Simulation summary

[r2SCAN] Fe3Co5 in Fmmm: average volume per atom = 11.3 Å³ per atom
[r2SCAN] Ni3ZnC in Pm-3m: C_abs/V of a small sphere in water (400–700 nm) = 22 μm²/μm³, C_abs/V of a small sphere in water (700–1350 nm) = 8.0 μm²/μm³
[r2SCAN] InBa3B9O18 in P6_3/m: mean Bader charge on barium atoms = 1.70 e, mean Bader charge on indium atoms = 2.08 e, mean Bader charge on boron atoms = 2.41 e, mean Bader charge on oxygen atoms = -1.61 e
[r2SCAN] Pt7Ba2O18 in P-1: mean Bader charge on barium atoms = 1.68 e, mean Bader charge on platinum atoms = 1.74 e, mean Bader charge on oxygen atoms = -0.86 e
[r2SCAN] ZnAuYCa in P4mm: dip position in the reflection spectrum = 420 nm, minimum reflectance of the dip = 39 %
[r2SCAN] Au2Pt15La2 in R-3m: 5d orbital population per La atom (occupied states) = 2.0, band center ε_5d − EF of occupied La states = -3.36 eV, 4f orbital population per La atom (occupied states) = 0.2, band center ε_4f − EF of occupied La states = -2.19 eV, 5d orbital population per Pt atom (occupied states) = 8.9, band center ε_5d − EF of occupied Pt states = -3.26 eV
[r²SCAN+rVV10] C16H16BrF3O2 in P2_1: minimum carbon–hydrogen bond distance d_min = 1.08 angstrom, minimum carbon–oxygen bond distance d_min = 1.20 angstrom, closest C–C contact distance = 1.34 angstrom, minimum carbon–fluorine bond distance d_min = 1.34 angstrom, minimum carbon–bromine bond distance d_min = 1.90 angstrom
[r²SCAN+U+rVV10] Mn2CuCs3Cl9 in C2/m: hull distance = 15 meV atom⁻¹, mass density = 3.86 g/cm³
[r2SCAN] SrRhCd2 in Cmcm: Sr-site Vzz = 5.48 ×10²¹ V/m², strontium electric field gradient (EFG) asymmetry parameter = 0.73, magnitude of the Sr quadrupole coupling constant = 40.4 MHz, maximum strontium nuclear quadrupole resonance (NQR) frequency = 6.44 MHz, Rh-site Vzz = 3.13 ×10²¹ V/m², rhodium electric field gradient (EFG) asymmetry parameter = 0.14
[r2SCAN] AlNa3P3O9N in P2_13: average Bader volume per Na atom = 9.0 Å³, average Bader volume per Al atom = 3.2 Å³, average Bader volume per P atom = 2.9 Å³, average Bader volume per O atom = 16.3 Å³, average Bader volume per N atom = 14.0 Å³
[r2SCAN] ScMgIr4 in F-43m: B0 = 224 GPa
[r²SCAN+rVV10] PbY2Br2 in R-3m: minimum yttrium–bromine bond distance d_min = 2.98 angstrom, minimum lead–yttrium bond distance d_min = 3.03 angstrom